{"formula": "gaseous InMeF(dmp)", "case": "name: (3-dimethylaminopropyl)fluoro(methyl)indium", "xc": "ωB97M-V//ωB97X-D3(BJ)", "remark": "not checked against measurements", "VIE [eV]": 8.77, "adiabatic ionization energy [eV]": 7.72}
{"formula": "gaseous InF3(PMe3)", "case": "name: trifluoro(trimethylphosphine)indium", "xc": "PBE0-D3(BJ)//ωB97X-D3(BJ)", "remark": "not checked against measurements", "VIE [eV]": 10.31, "adiabatic ionization potential (cation consists of loosely bound fragments) [eV]": 8.88, "adiabatic electron affinity (EA_a) [eV]": 1.00, "anion vertical electron detachment energy (VEDE) [eV]": 2.49}
{"formula": "gaseous GeClBr3", "case": "name: tribromochlorogermane", "xc": "B2GP-PLYP-D3(BJ)//ωB97X-D3(BJ)", "VIE [eV]": 10.86}
{"formula": "gaseous GaMe(iBu)", "case": "name: isobutyl(methyl)gallium", "xc": "r2SCAN-D4//ωB97X-D3(BJ)", "remark": "not checked against measurements", "VIE [eV]": 6.77, "adiabatic ionization energy [eV]": 5.72, "vertical electron affinity [eV]": 0.47, "adiabatic electron affinity (EA_a) [eV]": 0.98, "anion vertical electron detachment energy (VEDE) [eV]": 1.27}